Simulation summary

(100)-oriented NiAs2 surface in C2/c, treated as non-magnetic | r2SCAN | γ_surf: 0.62 J/m2
TaAg2 in P6/mmm, (11-22) surface | r2SCAN | γ_surf: 1.77 J/m2
CON6 in Pnma, (110) surface | r2SCAN+rVV10 | γ_surf: 0.15 J/m2
(211)-oriented In4GeSb2Te surface in I-42m | r2SCAN | γ_surf: 0.51 J/m2
(210)-oriented Co2FeMn surface in Fm-3m | r2SCAN | γ_surf: 2.68 J/m2
(11-20)-oriented CuScSi surface in P-62m | r2SCAN | γ_surf: 1.86 J/m2
(10-10)-oriented MgSr2BaSi2O8 surface in P-3m1 | r2SCAN | γ_surf: 1.20 J/m2
(11-20)-oriented Al2NbTi3 surface in P-3m1 | PBEsol | γ_surf: 2.17 J/m2
(11-20)-oriented InYO3 surface in P63cm | r2SCAN | γ_surf: 1.03 J/m2
(31-1)-oriented V2Ta2C3 surface in C2/m | r2SCAN | γ_surf: 2.09 J/m2
(210)-oriented Na2S surface in Pnma | r2SCAN+rVV10 | γ_surf: 0.56 J/m2
barite-type CaSO4 in Pnma, (001) surface | r2SCAN | γ_surf: 0.49 J/m2
(10-13)-oriented GaZnGdGe2 surface in P3m1 | PBEsol | γ_surf: 0.89 J/m2
(11-22)-oriented AlB2-type MnB2 surface in P6/mmm | r2SCAN | γ_surf: 1.90 J/m2
(101)-oriented CoHfGe surface in Pnma | r2SCAN | γ_surf: 1.91 J/m2
(001)-oriented MgCaSrP2 surface in Cmc21 | r2SCAN+rVV10 (remark: may be polar) | γ_surf: 0.92 J/m2
(100)-oriented La2CaS4 surface in I-42d, different surface termination | r2SCAN (remark: may be polar) | γ_surf: 1.00 J/m2
(001)-oriented marcasite-type OsAs2 surface | r2SCAN | γ_surf: 1.74 J/m2
(201)-oriented Ni2Zr2Hf3 surface in C2/m, treated as non-magnetic | r2SCAN | γ_surf: 1.96 J/m2
C14 Laves phase ScTc2 in P63/mmc, (10-13) surface | r2SCAN | γ_surf: 2.37 J/m2
(101)-oriented Pt3Pd surface in I4/mmm | r2SCAN | γ_surf: 1.96 J/m2
(201)-oriented Ni3O4 surface in Cmmm | r2SCAN+U | γ_surf: 1.23 J/m2
(023)-oriented ZnZr3S surface in Cmcm | r2SCAN | γ_surf: 1.49 J/m2
P4Se5 in Pna21, (110) surface | r2SCAN+D4 | γ_surf: 0.08 J/m2
(100)-oriented Ga2Fe3Mn3 surface in Pmmm | r2SCAN | γ_surf: 1.86 J/m2
(105)-oriented Rh4Ni3 surface in I4/mmm | r2SCAN | γ_surf: 2.15 J/m2
LiNb2O5 in Cmcm, (110) surface | r2SCAN | γ_surf: 0.84 J/m2
half-Heusler YNiBi in F-43m, (100) surface, no spin | PBEsol (remark: may be polar) | γ_surf: 1.30 J/m2
LiMgSbO4 in P4122, (210) surface | r2SCAN+rVV10 | γ_surf: 1.47 J/m2
AlB2-type ScB2 in P6/mmm, (0001) surface | r2SCAN | γ_surf: 3.44 J/m2
(100)-oriented Al2InN3 surface in Cmc21 | r2SCAN | γ_surf: 2.03 J/m2
(01-15)-oriented GaCoFe3 surface in R-3m | r2SCAN | γ_surf: 2.27 J/m2